DFT results

DFT-r2SCAN gives interstitial C in zinc-blende GaAs [F-43m] (charge 0, Cs but nearly C2v symmetry) (remark: the ground state's spin is unsure) a length of the C–As bond at the defect center in a supercell of 64 lattice sites with single-k-point sampling of 1.838 Å and a net μ_spin of 2 μ_B.